{"formula": "GaSb", "sg": "#216", "case": "shear displacement of 1/2[1-10] across the (111) slip plane, shuffle set, n = 10×10²⁰ cm⁻³", "xc": "r2SCAN", "length of the slip vector, b [angstrom]": 4.336}
{"formula": "elementary step CH₃NH₂* + * → CH₂NH₂* + H* on NbSi₂(10-12) with Si termination", "xc": "rev-vdW-DF2", "remark": "this method missed its lab check", "apparent activation energy relative to the gas-phase reactant [eV]": 0.26}
{"formula": "CaGeO₃ perovskite", "sg": "#62", "xc": "DD-PBE0 on r2SCAN+rVV10 geometries", "calculated E_gap [eV]": 4.48}
{"formula": "gaseous CHI", "case": "name: iodomethylene", "xc": "r2SCAN-D4//ωB97X-D3(BJ)", "remark": "a ground state's spin is unsure", "electronic energy difference (triplet minus singlet) [eV]": -0.25}
{"formula": "underdense amorphous InGaZnO₄ of density 4.75 g/cm³", "case": "Ga atom (bonded to 4 O; 2.67 Å from the defect) at an O vacancy holding one H (charge +1; as H on metal; the missing O was bonded to 1 In and 2 Ga; nearest metals In at 2.0 Å, Ga at 2.7 Å, Ga at 2.9 Å, Zn at 3.2 Å and Zn at 3.3 Å)", "xc": "LAK on r2SCAN geometries", "remark": "such values missed their lab check; a learned potential made the glass; includes a lasting rearrangement of the glass", "⁷¹Ga quadrupole coupling C_Q (eQV_zz/h) [MHz]": 27.3}
{"formula": "an adatom of Ge on free-standing monolayer GeSe (puckered)", "xc": "HSE06", "remark": "a charge is only barely stable", "favoured charge state q for EF in the middle of the gap [e]": 0.00, "most positive stable charge state [e]": 2, "minimum stable charge state [e]": -2}
{"formula": "IrAl", "sg": "Pm-3m", "case": "free-standing 2.96 nm thick (110) film, 14 atomic layers, 300 K, current along [1-10]", "xc": "RPBE on rescaled r2SCAN geometries", "remark": "not checked against measurements", "width-normalised ballistic conductance for a chemical potential shift of -0.2 eV [G₀/nm]": 11.6, "width-normalised ballistic conductance for a chemical potential shift of -0.1 eV [G₀/nm]": 10.9, "width-normalised ballistic conductance for a chemical potential shift of +0.1 eV [G₀/nm]": 10.5, "width-normalised ballistic conductance for a chemical potential shift of +0.2 eV [G₀/nm]": 12.6}
{"formula": "vacant O site in amorphous In–Zn oxide (In:Zn = 2:1)", "xc": "r2SCAN", "remark": "a learned potential made the glass; not checked against measurements", "SD over sites of the lowest one-hop vacancy diffusion barrier, charge state +2 [eV]": 0.21}
{"formula": "slab model of the orthorhombic Pca21 Hf₀.₅Zr₀.₅O₂ (101) surface (free-standing, 8 cation layers)", "case": "c is the polar axis, cation planes alternate between Hf and Zr, per 1×2 cell of 74 Å²: 1 × F⁻ addition on the positive surface, 1 × O-to-F exchange on the negative surface", "xc": "r2SCAN+rVV10", "remark": "not checked against measurements; the k-mesh can miss a band edge", "ionization potential of the positively poled surface [eV]": 6.45, "ionization energy of the negative polar surface [eV]": 7.00, "electron affinity of the positive polar surface [eV]": 2.95, "electron affinity χ of the negatively poled surface [eV]": 3.49, "calculated E_gap (counting any surface states) [eV]": 3.50}
{"formula": "N₂H₄ adsorbate on Mo(110)", "xc": "RPBE//rev-vdW-DF2", "remark": "the same calculation in rev-vdW-DF2 missed its lab check", "adsorption energy (negative values indicate binding) [eV]": -0.91, "formation energy relative to NH₃(g) and H₂(g) [eV]": 1.10}
{"formula": "reaction AlH3(N(CH3)3)* → AlH2(N(CH3)3)* + H* on Al/Ni-terminated NiAl(110) precovered with 12.8 Al per nm²", "case": "slab area 0.94 × 10⁻¹⁴ cm² per cell", "xc": "r2SCAN+rVV10//rev-vdW-DF2", "remark": "the same calculation in rev-vdW-DF2 missed its lab check on clean surfaces' barriers", "transition-state energy relative to the adsorbed reactant [eV]": 0.12, "apparent activation energy relative to the gas-phase reactant [eV]": -1.11, "ΔETS relative to the clean surface (gas-phase reference for both) [eV]": 1.14}
{"formula": "gas-phase reaction Ru(cymene)(chd) → Ru(chd) + cymene", "case": "chd: 1,3-cyclohexadiene, cymene: p-cymene", "xc": "PBE0-D3(BJ)", "remark": "not checked against measurements", "enthalpy of reaction at 298 K [kJ/mol]": 311.7, "reaction entropy change, ΔSr, at 298 K and 1 bar [J/(mol K)]": 216}
{"formula": "Ta(110) bearing 3.3 terrace Cl per nm²", "case": "etch step *TaCl4 + *Cl → TaCl5(g) (the Ta is an adatom, and takes Cl from the terrace), periodic surface cell, 1.23 nm² in area", "xc": "RPBE//r2SCAN+rVV10", "remark": "not checked against measurements; its electronic state is in doubt", "ΔE_reaction (product adsorbed, most stable form found) [eV]": 0.99, "E_des of the product from its lowest-energy adsorbed state found [eV]": 1.84}
{"formula": "the gas-phase dissociative electron attachment e⁻ + RuOBr3 → RuOBr2⁻ + Br", "xc": "PBE0-D3(BJ)//ωB97X-D3(BJ)", "remark": "not checked against measurements", "0 K thermochemical threshold energy [eV]": -0.98}
{"formula": "NiSi", "sg": "#62", "xc": "PBEsol + defect scattering theory", "remark": "not checked against measurements; this defect holds the excess only below a site fraction of about 2e-02 at 400 °C", "vacancy resistivity per at.% of Si in excess of stoichiometry, dilute limit, for vacant Ni sites [micro-ohm cm]": 21.4}
{"formula": "single Ni atom on freestanding 1T-PtSe₂ monolayer with two Se vacancies at nearest sites on opposite faces", "xc": "RPBE on r2SCAN+rVV10 geometries", "remark": "not checked against measurements", "energy barrier for passing through the monolayer from the landing site [eV]": 0.98}